Simulation summary

| crystal | symmetry | theory | remark | mixing enthalpy with respect to P4122 Ag3SbO4 and P4122 Na3SbO4 [meV atom⁻¹] |
|---|---|---|---|---|
| NaAg11Sb4O16 | P2 | PBEsol | doubtful: the cell and its end members may not have kept one structure | -2.147 |